First-principles data

At the TASK level, GdOH (space group P4/nmm) shows a me* of 0.40 mₑ. According to PBEsol+U, ordered MgS0.2Te0.8 (space group R3m) has a me* of 0.22 mₑ. According to DFT (PBEsol), CaSiO2S (space group P4mm) has a me* of 0.31 mₑ. According to DFT (PBEsol), ZnPb4S2Te3 (space group R3m) (remark: doubtful: the gap is so narrow that the bands may be inverted) has a me* of 0.71 mₑ.